LDA predicts that Sn3Si2Ge2C3 (space group Cm, monoclinic) has a density of electronic states g(E) within roughly 0.4 eV on either side of the Fermi level of 0.172 states/eV per atom.

r²SCAN predicts that ZrS2 (space group Fd-3m, cubic) has an average volume per atom of 23.9 Å³/atom.

PBEsol+DMFT predicts that TaMnS4 (space group P2/m, monoclinic) has a largest long-lived d-shell local moment in the paramagnetic state of 3.440 μ_B and a max. d-shell μ_inst of 3.637 μ_B.

HSE06 gives Zr3ON (space group R32, rhombohedral) a density of electronic states g(E) within roughly 0.2 eV on either side of the Fermi level of 0.328 states/eV per atom.

SevenNet-0 (machine-learned potential) predicts that YZnGa5 (space group P4/mmm, tetragonal) has a formation enthalpy of -0.31 eV atom⁻¹.

r2SCAN+D4 gives LuAuSSe (space group R-3m, rhombohedral) an average electron effective mass of 0.26 m0.

PBEsol predicts that spinel CdIn2O4 (space group Fd-3m) (-2% biaxial strain in the (110) plane) (remark: without LO-TO splitting) has a top zone-centre optical mode of 598 cm-1.

HSE06 gives Zr2AgAuZn2 (space group P-6m2) (at 2.5 GPa) a calculated band gap of 0.00 eV.

PBEsol gives CaWO3 (space group R-3c, rhombohedral) a formation enthalpy of -2.40 eV atom⁻¹.

PBEsol predicts that ScTaB4 (space group P6/mmm, hexagonal) (cell parameters taken from ScVB4) has a bulk resistivity at room temperature of 6.1 μΩ cm.

r²SCAN gives ordered ZrW0.5Mo1.5 (space group R-3m, rhombohedral) a density of electronic states g(E) within roughly 0.2 eV on either side of the Fermi level of 0.497 states/eV per atom, a directionally averaged bare plasma frequency of 5.012 eV, a bare in-plane plasma frequency ω_p,ab of 5.073 eV, a Drude plasma frequency for light polarized along c of 4.888 eV, a directionally averaged resistivity–mean free path product of 12.46 10⁻¹⁶ Ω m² and an in-plane ρ_0 × λ (⊥ c) of 12.11 10⁻¹⁶ Ω m².

N12 gives ordered Mg0.5Hg0.5S (space group Cm, monoclinic) a harmonic mean of the directional hole effective masses of 0.499 m0.

r²SCAN gives SrGe3Si (space group I4mm, tetragonal) a density of electronic states g(E) within roughly 0.2 eV on either side of the Fermi level of 0.360 states/eV per atom, a directionally averaged bare plasma frequency of 6.783 eV, a bare in-plane plasma frequency ω_p,ab of 8.136 eV, a Drude plasma frequency for light polarized along c of 2.379 eV, a directionally averaged resistivity–mean free path product of 11.87 10⁻¹⁶ Ω m² and an in-plane ρ_0 × λ (⊥ c) of 8.499 10⁻¹⁶ Ω m².

PBEsol predicts that V2Ru (space group P-3m1) (remark: without LO-TO splitting) has a top zone-centre optical mode of 289 cm-1.

HSE06 predicts that Mg4RhPd2Au (space group R-3m) (-2% uniaxial strain along [0001]) has a density of electronic states g(E) within roughly 0.2 eV on either side of the Fermi level of 0.369 states/eV per atom, a strain energy of 3.637 meV atom⁻¹ and a longitudinal stress in uniaxial tension (+) or compression (−) of -3.482 GPa.

TPSSh gives Mg2LaTaSe6 (space group R-3, rhombohedral) a calculated minimum direct band gap of 1.208 eV.

PBEsol gives RhCu7 (space group P4/mmm, tetragonal) a bulk resistivity at room temperature of 5.8 μΩ cm.

r²SCAN predicts that α-TiAu has a formation enthalpy of -0.48 eV atom⁻¹.

r²SCAN gives WMoVCrC2 (space group P4mm, tetragonal) (cell parameters taken from NbMoVCrC2) an average nearest-neighbour interatomic distance of 2.047 angstrom and an average nearest-neighbor distance at the 5-coordinate W site of 2.201 angstrom.

rSCAN predicts that ZnIn2Te2Se2 (space group C2, monoclinic) (remark: doubtful: it includes the strain energy of another functional's geometry) has a formation enthalpy of -0.61 eV atom⁻¹.

PBEsol predicts that YSeO3F (space group P21/m, monoclinic) (ε_[100] = +0.75%, uniaxial) has an average volume per atom of 16.5 Å³/atom.

optB88-vdW predicts that Pb4SSe2Te (space group P2/m, monoclinic) (biaxial ε_∥ = -1.6%, (001) plane) has an average volume per atom of 30.6 Å³/atom.

HSE06 predicts that Cs4Ag2CuAuTe4 (space group Imm2) has a harmonic mean of the directional hole effective masses of 0.180 m0 and a formation energy referenced to the P-6m2 phases of Cs2AgAuTe2 and Cs2AgCuTe2 of -3.072 meV atom⁻¹.

PBEsol predicts that NiAlP (space group F-43m, cubic) has a formation enthalpy of -0.58 eV atom⁻¹.